Computed values

HSEsol gives Ba$_{2}$SiGeTe$_{6}$ (space group No. 1) (remark: doubtful: it includes the strain energy of another functional's geometry) an energy of mixing from BaSiTe3 and BaGeTe3 in the P-1 structure of -2.053 meV/atom.